r²SCAN predicts that the (20-1) surface of monoclinic NiP2 (C2/c) (ending in P over Ni, from the bulk band edges) has an electron affinity (EA) of 4.83 eV.
r²SCAN predicts that the (113) surface of Ba3Sc2O5S (P4/mmm, tetragonal) (outermost layer a half layer of Sc2S, subsurface 2 O, from the bulk band edges) has an electron affinity (EA) of -0.16 eV.
r²SCAN gives the (10-10) surface of BaGe4O9 (P321, trigonal) (outermost layer 2 O, subsurface BaGe2O, from the bulk band edges) an electron affinity (EA) of 4.23 eV.
r²SCAN gives the (102) surface of ordered CuGa0.5Al0.5Se2 (I-42m, tetragonal) (outermost layer Cu2GaAlSe4, subsurface Cu2GaAlSe4, from the bulk band edges) an electron affinity (EA) of 4.44 eV.
HSE predicts that the (111) surface of orthorhombic Ag2SO4 (Fddd, orthorhombic) (outermost layer Ag, subsurface O, from the bulk band edges) has an electron affinity (EA) of 3.55 eV.
HSE predicts that the (110) surface of MgB2O4 (C2/c, monoclinic) (outermost layer O, subsurface B, from the bulk band edges) has an electron affinity (EA) of -0.06 eV.
r²SCAN gives the (001) surface of BaCuSi2P3 (P21/m, monoclinic) (outermost layer Ba, subsurface 2 P, from the bulk band edges) an electron affinity (EA) of 1.24 eV.
r²SCAN predicts that the (11-20) surface of Li8SiO6 (P63cm, hexagonal) (outermost layer O, subsurface 3 Li (out of Li3O) and Li2O2, from the bulk band edges) has an electron affinity (EA) of -0.08 eV.
r²SCAN predicts that the (110) surface of Sm3InS6 (Pnnm, orthorhombic) (outermost layer S, subsurface In (out of In2S2) and S, from the bulk band edges) (remark: 4f levels left out) has an electron affinity (EA) of 4.69 eV.
HSE gives the (10-1) surface of alpha-Hf2O(PO4)2 (C2/m) (ending in HfO3 over O, from the bulk band edges) an electron affinity (EA) of 1.49 eV.
HSE predicts that the (010) surface of Ba4Ti3O10 (Fmm2, orthorhombic) (outermost layer BaO, subsurface TiO2, from the bulk band edges) has an electron affinity (EA) of 0.08 eV.
HSE gives the (10-12) surface of Zr2N2S (P63/mmc, hexagonal) (outermost layer Zr, subsurface N, from the bulk band edges) an electron affinity (EA) of 2.33 eV.